1. RhLi2Cs2O4 (space group Immm, #71), +3% isotropic strain within the (001) plane: HSE06 calculated band gap 1.8 eV